NiIn2TiO6 in R3, no. 146 by r2SCAN+U => net magnetization 0.00 Bohr magnetons per atom